Computed values

gaseous LaCl2(OtBu) (name: (tert-butoxo)dichlorolanthanum) was studied in binary-encounter-Bethe (BEB) theory on G0W0 levels//ωB97X-D3(BJ) (remark: not checked against measurements), where its maximum total electron-impact ionization cross section equals 26.0 Å² and its electron kinetic energy at the ionisation cross-section peak (E_peak) equals 72 eV.

The reaction Nb-O + NH3 → Nb-NH2 + H-O of one molecule with one Nb-O bond in Nb₂O₅ in the amorphous state (at one 2 Å bond picked as typical, with the attacked Nb bonded to 6 O, and the leaving O to 2 Nb at an angle of 148° to the bond) was studied in r2SCAN+rVV10 (remark: a learned potential made the glass; other bonds change too; the attacked bond doesn't fully break), where its ZPE correction to the barrier measured from the separated reactants (free gas and empty glass) equals 0.01 eV and its ZPE correction to the reaction energy (from the gas-phase molecule and pristine glass) equals 0.14 eV.

Hf₀.₅Zr₀.₅O₂, polar orthorhombic Pca21 structure, O sublattice 1.56% vacant with no charge compensation ((111) film at 0% biaxial strain, one quasi-random Hf16Zr16O63 cell, uniform polarization reversal through the tetragonal structure) was studied in r2SCAN+rVV10 (remark: this method missed its lab check; real films switch at far lower fields), where its intrinsic coercive field from the maximum slope of the switching path, forward equals 14.7 MV/cm and its intrinsic switching field from the maximum slope of the energy path, backward equals 14.5 MV/cm.

An N atom (in C4H12NSi; bonded to 2 C and Si, and to Si of the surface) of reacted SiMe3(NMe2) (split into C4H12NSi (on C and Si) and CH3 (on Si)) on non-passivated (112̄0) surface of 4H-SiC (coverage 0.93 per nm²) was studied in r2SCAN ΔSCF on r2SCAN+rVV10 geometries (remark: not checked against measurements; other products may be lower), where its N 1s core-electron binding energy (CEBE) relative to that of N with 2 C and one Si as bonded neighbours in the free Me3SiNMe2 molecule equals 1.86 eV, its initial-state term of the nitrogen 1s core-level shift (CLS), taking nitrogen bonded to 2 C and Si in an isolated (CH₃)₃SiN(CH₃)₂ molecule as zero equals 3.75 eV and its relaxation contribution to the N 1s XPS chemical shift (referenced to N with 2 C and one Si as bonded neighbors in TMSDMA vapor) equals -1.89 eV.